First-principles data

| formula | system | method | remark | log10 of the uptake rate on bare Si over that on SiOCH (400 °C) |
|---|---|---|---|---|
| bare Si(100), with buckled dimers (p(2×2)) versus methylated amorphous SiO2 (a model of SiOCH), with 2.8 Si-CH3 and 1.4 OH per nm² | initial uptake of Si2H6 with no inhibitor, precursor at 10 Pa | transition-state theory on r2SCAN+rVV10 (no better than guessing on published processes) | this method missed its lab check on sticking probabilities; first steps on ideal surfaces, not a film's selectivity; one patch of a glass that a learned potential made; the slab may have a lower form; this approach missed its lab check on selectivity | 11.5 |